Simulation summary

[HSE06] ScPtAl in Pnma, #62, (0 0 1)-oriented surface, 3.8 Å thick (remark: doubtful: it includes the strain energy of another functional's geometry): surface energy σ = 1.58 J/m^2
[PBEsol] Ca2CuF8 in C2/m, #12: volume per atom = 12.8 A^3/atom
[rMS-RPBEl] SrNiSi in P4/nmm, #129, neutral Ni self-interstitial, 24-atom supercell, referenced to the pure elements (remark: doubtful: it includes the strain energy of another functional's geometry): formation energy = 0.72 eV
[HSE06] Sr2Pd4As3 in I-4m2, #119, (1 0 0)-oriented surface, 6.4 Å thick (remark: doubtful): electronic density of states near the Fermi level (within about 0.2 eV) = 0.354 states/eV per atom
[r²SCAN] Pt2Pd in I4/mmm: electronic density of states near the Fermi level (within about 0.4 eV) = 1.477 states/eV per atom
[SOGGA11] Y2Pt6Si in R-3m, #166: electronic density of states near the Fermi level (within about 0.4 eV) = 0.349 states/eV per atom
[PBEsol] Sc5GeTe4 in I4/m: electronic density of states near the Fermi level (within about 0.2 eV) = 0.617 states/eV per atom
[PBEsol] LiZrPtGa in F-43m: softest optical mode frequency at q = 0 (negative if unstable) = 156.9 1/cm
[HSE06] CaCu2Ga3 in P6/mmm, #191: electronic density of states near the Fermi level (within about 0.4 eV) = 0.215 states/eV per atom
[PBEsol] Au3CuIn, (100) film, thickness: approx. 8 Å, indexing: ordered cell: electronic density of states near the Fermi level (within about 0.2 eV) = 0.373 states/eV per atom
[r²SCAN] Yb3Cu4Si4 in C2/m, #12, As incorporated on the Si sublattice (6-fold site), 1 of 12 replaced: lattice parameter along the a axis = 7.741 Å, unit-cell edge length b = 13.53 Å, cell length c = 4.121 Å, mean dopant-site bond length (CN = 6) = 2.640 Å, volumetric strain based on volume per atom = 0.741 %
[PBEsol] YPt2Cu in I4/mmm, #139: electronic density of states near the Fermi level (within about 0.4 eV) = 0.347 states/eV per atom
[vdW-DF2] In2Ga3As3Sb2 in Cm, (010) surface, 8.5 Å film: electron affinity = 4.27 eV
[r2SCAN0] SnGeSe4 in P1: theoretical band-gap energy = 3.14 eV
[SevenNet-0 (machine-learned potential)] YTaN2O in Pmc2_1, #26, neutral missing Y atom, 40-atom supercell, referenced to the pure elements: formation energy = 7.87 eV
[HSE06] TiTa2NbC4 in P4/mmm, #123, neutral Nb antisite on the Ti site, 32-atom supercell, referenced to the pure elements (remark: doubtful: it includes the strain energy of another functional's geometry): formation energy = 0.84 eV